First-principles data

Task: estimate the PBEsol result for tetragonal Mg<sub>4</sub>PdCu [No. 97].
Answer: volume 18.1 Å^3/atom

Q: What does HSE06 give for orthorhombic La<sub>2</sub>SeS<sub>3</sub> [No. 44] (remark: doubtful: it includes the strain energy of another functional's geometry)?
A: The alloy formation enthalpy from the Immm parent compounds LaSe<sub>2</sub> and LaS<sub>2</sub> is -13.93 meV atom⁻¹.